Calculated properties

| Formula | Case | Functional | Remark | log10 of the reactive sticking probability at 300 °C, assuming no blocking by the layer |
|---|---|---|---|---|
| the reaction SiHCl3* → SiHCl2* + Cl* on Si-terminated tetragonal WSi2(112) precovered with 8.0 Cl per nm² | 1.24 nm² cell | harmonic transition-state theory on rev-vdW-DF2 | this method missed its lab check on clean surfaces' barriers; the layer has a lower arrangement that the search missed; the surface itself rearranges; counts from the reactant's rearranged layer; the top may be too high, as its layer is in a higher form than the reactant's; may include a further rebuilding of the surface | -33.1 |